Calculated properties

We ran PBEsol on the band of the symmetric C-H stretch of CH3 bonded to C (mixed with the symmetric C-H stretch of CH2 bonded to two C; one mode per cell) at the reacting site after the step O-H* + Si(nPr)Cl3 → O-Si(nPr)Cl2* + HCl on OH-terminated α-cristobalite SiO₂(101) with 4.9 single Si-OH groups per nm² (simulation cell of 1.6 nm²) (remark: not checked against measurements; the product may have lower forms) and found that its infrared band strength per cell for out-of-plane polarisation is 0.4 km/mol.
We ran r2SCAN+rVV10 on the band of the Si-N stretch of N bonded to two C and Si (mixed with the motion of the slab's own bonds; one mode per cell) at the reacting site after the step Hf(NEtMe)4 → Hf(NEtMe)3* + NEtMe* on clean silicon (100) surface with p(2×2) dimer buckling (simulation cell of 1.2 nm²) (remark: not checked against measurements; this method's intensities are noisy on Si and Ge, and weak ones by twofold or more; the product may have lower forms) and found that its infrared band strength per cell for out-of-plane polarisation is 3.0 km/mol.